Simulation summary

Task: estimate the LAK on r2SCAN geometries result for an O atom (bonded to 2 In and 2 Zn; 3.30 Å from the defect) at interstitial H (charge -1; as H on metal; nearest metals Zn at 1.7 Å, In at 1.9 Å, Zn at 2.6 Å, In at 3.2 Å and In at 3.3 Å) in amorphous In-Ga-Zn oxide (In:Ga:Zn = 5:1:3) (remark: such values missed their lab check; a learned potential made the glass; usually not the lowest form at this charge; includes a lasting rearrangement of the glass).
Answer: quadrupole coupling C_Q of ¹⁷O -1.34 MHz

Task: estimate the HSE06-D3(BJ)//r2SCAN+rVV10 with a ωB97M-V cluster correction result for the reaction Si-H* + CoCp(CO)2 → Si-Co(CO)2* + CpH (ligand exchange on a hydrogen-ended surface) on Si(100)-(2×1) with H-Si-Si-H surface dimers (lateral cell area of 1.18 nm²) (remark: not checked against measurements; the saddle covers only part of the step).
Answer: activation barrier (from the adsorbed state) 1.80 eV, transition-state energy (relative to the separated reactants) 1.33 eV, reverse barrier (from the adsorbed products) 1.79 eV and overall barrier (largest rise from any state to a later one, desorption included) 1.80 eV